First-principles data

| Crystal | Symmetry | Functional | Remark | Energy of formation [eV/atom] |
|---|---|---|---|---|
| Rb2ZnAsH | P21/m | PBEsol | - | -0.33 |
| trigonal SrRu2O6 | P-31m, No. 162 | HSE06 | doubtful: it includes the strain energy of another functional's geometry | -1.29 |
| orthorhombic Ba3SrPd2Ag6Ga8 | Fmm2, No. 42 | PET-MAD-S 1.6 (machine-learned potential) | - | -0.42 |
| monoclinic Ti3Nb2CN4 | C2/m, No. 12 | SevenNet-l3i5 (machine-learned potential) | - | -1.33 |